Computed values

DFT (PBE) predicts that GeSi3 in P-4m2 has a softest optical mode frequency at q = 0 (negative if unstable) of 121.7 cm⁻¹.

rigid-ion Morse (force field) predicts that GeSi3O8 in Cmmm (-1.5% biaxial strain in the (010) plane) has a softest optical mode frequency at q = 0 (negative if unstable) of 139.8 cm⁻¹.

GFN1-xTB (tight binding) predicts that ordered In0.5Al0.5P0.5As0.5 in R3m (under biaxial strain of -1.5% in the (0001) plane, other dimensions fixed) has a softest optical mode frequency at q = 0 (negative if unstable) of -34.74 cm⁻¹.

Tersoff (force field) predicts that Ge3Si5 in Cm (-1.5% uniaxial strain along [100]) has a softest optical mode frequency at q = 0 (negative if unstable) of 135.4 cm⁻¹.

rev-vdW-DF2 predicts that MgSnS2 in P4mm has a softest optical mode frequency at q = 0 (negative if unstable) of 68.09 cm⁻¹.

vdW-DF-cx predicts that InOBr in Pmmn has a softest optical mode frequency at q = 0 (negative if unstable) of 46.83 cm⁻¹.

SevenNet-0 (machine-learned potential) gives L10 CoNi in P4/mmm (at 10 GPa) a softest optical mode frequency at q = 0 (negative if unstable) of 207.9 cm⁻¹.

DFT (PBEsol) gives sodium peroxide (NaO) in P4_2/mmc (remark: doubtful: the k-mesh, or the interpolation on it, may be too coarse) a softest optical mode frequency at q = 0 (negative if unstable) of 123.7 cm⁻¹.

MACE-MPA-0 (machine-learned potential) gives Ga7N3As3Bi in R3m a softest optical mode frequency at q = 0 (negative if unstable) of 17.87 cm⁻¹.

MACE-MPA-0 (machine-learned potential) gives NaAlH4 in I-4m2 a softest optical mode frequency at q = 0 (negative if unstable) of -272.9 cm⁻¹.

GFN1-xTB (tight binding) gives In2GaN3 in P-3m1 a softest optical mode frequency at q = 0 (negative if unstable) of 94.21 cm⁻¹.

Stillinger-Weber (force field) gives Zn2HgSeTe2 in I-4m2 a softest optical mode frequency at q = 0 (negative if unstable) of 58.97 cm⁻¹.